DFT results

compound, space group, case, theory, CBM effective mass [m₀]
SnGeSi2O8, Pmmm, +1.6% uniaxial strain along [010], LDA, 0.29
Sn2GeSiO8, P2/m, +4.5% biaxial strain in the (001) plane, revPBE+D3(BJ), 0.18
Al₂InGa₃N₆, P31m, -, PBE, 0.21
Li₂TaAsO₆, R3, -, LDA, 0.75